Within DD-RSH-CAM, K5NaO2Po (P4/mmm, no. 123) is found to have a calculated E_g (direct) of 2.604 eV.
boron monoselenide (R-3m, no. 166) ((0001) plane strained biaxially by +0.8%) was studied in HSE06+D3(BJ), where its calculated E_gap equals 2.4 eV.
Within mBJ, sodium metaborate (Cc, no. 9) (remark: doubtful) is found to have a direction-averaged hole mass m_h (harmonic mean) of 4.393 m_e.
Within r²SCAN, PtAu3 (P4/mmm) (on the lattice of NiAu3) (remark: without LO-TO splitting) is found to have a highest phonon wavenumber at q = 0 (without LO–TO splitting) of 193 1/cm.
Cs2KAt3 (P-3m1, no. 164) was studied in HSE, where its calculated E_gap equals 3.9 eV.
Within HSE, barium mercury oxide (Ba2HgO3) (R-3m, no. 166) is found to have an E_form of -2.0 eV per atom.
Within r²SCAN, rubidium lithium aluminum hydride (Rb2LiAlH6) (P-3m1, no. 164) is found to have a V/N of 15 Å3/atom.
Within optPBE-vdW, ordered Zn0.5Hg0.5O (C2/c, no. 15) (-4.5% biaxial (001) strain at constant perpendicular cell length) is found to have a calculated E_gap of 1.0 eV.
Within LDA, cesium lithium hafnium selenide (Cs2Li2HfSe4) (C222, no. 21) is found to have an effective mass of electrons of 0.94 m_e.
Within MACE-MPA-0+D3(BJ) (machine-learned potential), Cs4ZnP2 (R-3m) is found to have an E_form of -0.4 eV per atom.
Within r²SCAN, Cd3HgS2Se2 (R3m, no. 160) ((10-10) plane strained biaxially by +1%) is found to have a softest optical mode frequency at q = 0 (negative if unstable) of 22.81 1/cm.
CaPbHfZrO6 (Cm) was studied in SevenNet-l3i5 (machine-learned potential), where its V/N equals 14 Å3/atom.